Simulation summary

IrAl3 [P63/mmc, hexagonal], freestanding 0.43-nm-diameter nanowire oriented along the [2-1-10] direction, wire stoichiometry Al3Ir, 4 atoms in the 1D unit cell / RPBE on rescaled r²SCAN geometries (remark: this method missed its lab check on elements' work functions; run without spin, though it may be magnetic) / workfunction ϕ 3.69 eV